Computed values

DFT (LDA) run on Ni2Co3Cu3Al2 (Pm, no. 6) finished: DOS near E_F (about ±0.2 eV) = 1.230 states/eV per atom, spin polarization near the Fermi level = -62.20 %, maximum atom-resolved spin moment = 1.613 μ_B
MACE-MPA-0 (machine-learned potential) run on Zn4STe3 (R3m, no. 160) finished: mean atomic volume = 27.5 A^3/atom
DFT-r2SCAN run on Mn4CoIr7Al4 (P-43m, no. 215) finished: DOS near E_F (about ±0.4 eV) = 0.490 states/eV per atom, spin polarization near the Fermi level = 80.16 %, maximum atom-resolved spin moment = 3.512 μ_B
mBJ run on KTlO (C2/m, no. 12) finished: m_h* (harmonic average over directions) = 1.711 m0